Calculated properties

When trigonal Ga2MnNi3 in P-3m1 (-0.75% biaxial strain parallel to (0001)) is calculated with r2SCAN, the strain perpendicular to the (0001) plane is 0.469 %.
We ran r2SCAN+rVV10 on HfTe2 in P63mc (-1% biaxial strain in the (0001) plane) and found that its strain perpendicular to the (0001) plane is 0.544 %.
We ran r2SCAN+D3(BJ) on trigonal ordered W0.5Mo0.5S1.75Se0.25 in P3m1 (-0.75% biaxial strain parallel to (0001)) and found that its strain perpendicular to the (0001) plane is 0.286 %.
We ran HSE06 on rhombohedral Ga4HgP4Se in R3m (-0.75% biaxial strain parallel to (0001)) and found that its strain perpendicular to the (0001) plane is 0.360 %.
We ran r2SCAN on hexagonal perovskite Ba5O15Ta4 (+1% biaxial strain parallel to (0001)) and found that its strain perpendicular to the (0001) plane is -0.730 %.
When trigonal ordered Si0.5Ge0.5 in P-3m1 (+1.5% biaxial strain parallel to (0001)) is calculated with HSE06, the strain perpendicular to the (0001) plane is -0.393 %.
We ran HSE06 on rhombohedral SrZnO2 (strontium zinc oxide) in R-3m (-2.4% biaxial strain parallel to (0001)) and found that its strain perpendicular to the (0001) plane is 1.165 %.
We ran r2SCAN on trigonal As3Ga5InSb3 in P3m1 (+1.6% biaxial strain parallel to (0001)) and found that its strain perpendicular to the (0001) plane is -0.805 %.
When rhombohedral SSiTe in R-3m (-0.75% biaxial strain parallel to (0001)) is calculated with r2SCAN+D3(BJ), the strain perpendicular to the (0001) plane is 0.361 %.
We ran r2SCAN on hexagonal MoN2 (molybdenum dinitride) in P-6m2 (-1% biaxial strain parallel to (0001)) and found that its strain perpendicular to the (0001) plane is 0.386 %.
We ran r2SCAN on rhombohedral ordered In0.5Al0.5Sb in R3m (+0.75% biaxial strain parallel to (0001)) and found that its strain perpendicular to the (0001) plane is -0.402 %.
We ran r2SCAN on rhombohedral CdHfN2 in R-3m (-0.8% biaxial strain parallel to (0001)) and found that its strain perpendicular to the (0001) plane is 0.536 %.
We ran r2SCAN on rhombohedral ordered Sn0.25Ge0.75 in R3m (+0.5% biaxial strain parallel to (0001)) and found that its strain perpendicular to the (0001) plane is -0.200 %.
When rhombohedral B2GaO6Sr in R-3 (-1% biaxial strain parallel to (0001)) is calculated with r2SCAN, the strain perpendicular to the (0001) plane is 1.392 %.
We ran r2SCAN+D3(BJ) on 4H-tin(IV) sulfide in P63mc (+4.5% biaxial strain parallel to (0001)) and found that its strain perpendicular to the (0001) plane is -3.653 %.
We ran r2SCAN+rVV10 on WMo3S6Te2 in P3m1 (+2.4% biaxial strain in the (0001) plane) and found that its strain perpendicular to the (0001) plane is -0.992 %.